First-principles data

the InOBr/HfSe2 vdW heterojunction was studied in r²SCAN+rVV10 with HSE06 band edges (remark: this method failed a lab check: barrier for holes), where its valence band discontinuity ΔEv (positive if higher in the bottom layer) equals 2.06 eV.

Within r²SCAN+rVV10 with HSE06 band edges, the PdS2/ZrSSe vdW heterojunction (remark: this method failed a lab check: barrier for holes) is found to have a valence band discontinuity ΔEv (positive if higher in the bottom layer) of -0.0603 eV.

Within r²SCAN+rVV10 with HSE06 band edges, the ZrSe2/WSeTe vdW heterojunction (remark: unreliable, as it has next to no gap; this method failed a lab check: barrier for holes) is found to have a valence band discontinuity ΔEv (positive if higher in the bottom layer) of 0.957 eV.

the MoSSe/MoxW1−xSe2 (x = 0.5) vdW heterojunction was studied in r²SCAN+rVV10 with HSE06 band edges (remark: this method failed a lab check: barrier for holes), where its valence band discontinuity ΔEv (positive if higher in the bottom layer) equals 0.161 eV.

the PdSe2/HfNBr vdW heterojunction was studied in r²SCAN+rVV10 with HSE06 band edges (remark: this method failed a lab check: barrier for holes), where its valence band discontinuity ΔEv (positive if higher in the bottom layer) equals -1.05 eV.

Within r²SCAN+rVV10 with HSE06 band edges, the WSe2/HfS2 vdW heterojunction (remark: this method failed a lab check: barrier for holes) is found to have a valence band discontinuity ΔEv (positive if higher in the bottom layer) of -1.61 eV.

the BN/MoxW1−xSe2 (x = 0.75) vdW heterojunction was studied in r²SCAN+rVV10 with HSE06 band edges (remark: this method failed a lab check: barrier for holes), where its valence band discontinuity ΔEv (positive if higher in the bottom layer) equals 1.19 eV.

the Sb2Te3/In2Se3-tet vdW heterojunction was studied in r²SCAN+rVV10 with HSE06 band edges (remark: this method failed a lab check: barrier for holes), where its valence band discontinuity ΔEv (positive if higher in the bottom layer) equals -0.187 eV.

Within r²SCAN+rVV10 with HSE06 band edges, the InOCl/HfSe3 vdW heterojunction (remark: this method failed a lab check: barrier for holes) is found to have a valence band discontinuity ΔEv (positive if higher in the bottom layer) of 3.04 eV.

the phosphorene/GaS vdW heterojunction was studied in r²SCAN+rVV10 with HSE06 band edges (remark: this method failed a lab check: barrier for holes), where its valence band discontinuity ΔEv (positive if higher in the bottom layer) equals -1.43 eV.

the CF/WS2 vdW heterojunction was studied in r²SCAN+rVV10 with HSE06 band edges (remark: this method failed a lab check: barrier for holes), where its valence band discontinuity ΔEv (positive if higher in the bottom layer) equals 3.12 eV.

Within r²SCAN+rVV10 with HSE06 band edges, WSi2N4 on PtTe2 (remark: this method failed a lab check: barrier for holes) is found to have a valence band discontinuity ΔEv (positive if higher in the bottom layer) of 1.22 eV.

the CaI2/MoSSe vdW heterojunction was studied in r²SCAN+rVV10 with HSE06 band edges (remark: this method failed a lab check: barrier for holes), where its valence band discontinuity ΔEv (positive if higher in the bottom layer) equals 1.51 eV.

Within r²SCAN+rVV10 with HSE06 band edges, ZrNCl on SnSe2 (remark: this method failed a lab check: barrier for holes) is found to have a valence band discontinuity ΔEv (positive if higher in the bottom layer) of 0.899 eV.

AlOCl on GaS was studied in r²SCAN+rVV10 with HSE06 band edges (remark: this method failed a lab check: barrier for holes), where its valence band discontinuity ΔEv (positive if higher in the bottom layer) equals 2.10 eV.

the GeI2/MoS2 vdW heterojunction was studied in r²SCAN+rVV10 with HSE06 band edges (remark: this method failed a lab check: barrier for holes), where its valence band discontinuity ΔEv (positive if higher in the bottom layer) equals 0.0322 eV.

Within r²SCAN+rVV10 with HSE06 band edges, HfNBr on SnS (remark: this method failed a lab check: barrier for holes) is found to have a valence band discontinuity ΔEv (positive if higher in the bottom layer) of 1.95 eV.

the phosphorene/MoS2 vdW heterojunction was studied in r²SCAN+rVV10 with HSE06 band edges (remark: this method failed a lab check: barrier for holes), where its valence band discontinuity ΔEv (positive if higher in the bottom layer) equals -0.821 eV.

Within r²SCAN+rVV10 with HSE06 band edges, the TeO2/BiOBr vdW heterojunction (remark: this method failed a lab check: barrier for holes) is found to have a valence band discontinuity ΔEv (positive if higher in the bottom layer) of -1.33 eV.

Within r²SCAN+rVV10 with HSE06 band edges, CdCl2 on BiITe (remark: this method failed a lab check: barrier for holes) is found to have a valence band discontinuity ΔEv (positive if higher in the bottom layer) of 3.15 eV.

Within r²SCAN+rVV10 with HSE06 band edges, the MoTeSe/WSeTe vdW heterojunction (remark: this method failed a lab check: barrier for holes) is found to have a valence band discontinuity ΔEv (positive if higher in the bottom layer) of 1.02 eV.

Within r²SCAN+rVV10 with HSE06 band edges, the PbO/BiOBr vdW heterojunction (remark: this method failed a lab check: barrier for holes) is found to have a valence band discontinuity ΔEv (positive if higher in the bottom layer) of -2.50 eV.

the BiOCl/PtSeTe vdW heterojunction was studied in r²SCAN+rVV10 with HSE06 band edges (remark: this method failed a lab check: barrier for holes), where its valence band discontinuity ΔEv (positive if higher in the bottom layer) equals 3.31 eV.

Within r²SCAN+rVV10 with HSE06 band edges, the BN/HfSe2 vdW heterojunction (remark: this method failed a lab check: barrier for holes) is found to have a valence band discontinuity ΔEv (positive if higher in the bottom layer) of 0.799 eV.

Within r²SCAN+rVV10 with HSE06 band edges, the MoSi2N4/phosphorene vdW heterojunction (remark: this method failed a lab check: barrier for holes) is found to have a valence band discontinuity ΔEv (positive if higher in the bottom layer) of 0.604 eV.

Within r²SCAN+rVV10 with HSE06 band edges, the CdCl2/HfSe3 vdW heterojunction (remark: this method failed a lab check: barrier for holes) is found to have a valence band discontinuity ΔEv (positive if higher in the bottom layer) of 3.26 eV.

GeI2 on PtTe2 was studied in r²SCAN+rVV10 with HSE06 band edges (remark: this method failed a lab check: barrier for holes), where its valence band discontinuity ΔEv (positive if higher in the bottom layer) equals 1.72 eV.

the YOBr/antimonene vdW heterojunction was studied in r²SCAN+rVV10 with HSE06 band edges (remark: this method failed a lab check: barrier for holes), where its valence band discontinuity ΔEv (positive if higher in the bottom layer) equals 3.21 eV.

Within r²SCAN+rVV10 with HSE06 band edges, the ScOBr/PtTeS vdW heterojunction (remark: this method failed a lab check: barrier for holes) is found to have a valence band discontinuity ΔEv (positive if higher in the bottom layer) of 1.60 eV.

Within r²SCAN+rVV10 with HSE06 band edges, the ZrSe2/ZrSeS vdW heterojunction (remark: this method failed a lab check: barrier for holes) is found to have a valence band discontinuity ΔEv (positive if higher in the bottom layer) of -0.253 eV.

the HfNBr/GaGeTe vdW heterojunction was studied in r²SCAN+rVV10 with HSE06 band edges (remark: this method failed a lab check: barrier for holes), where its valence band discontinuity ΔEv (positive if higher in the bottom layer) equals 1.74 eV.

the BiOCl/phosphorene vdW heterojunction was studied in r²SCAN+rVV10 with HSE06 band edges (remark: this method failed a lab check: barrier for holes), where its valence band discontinuity ΔEv (positive if higher in the bottom layer) equals 2.78 eV.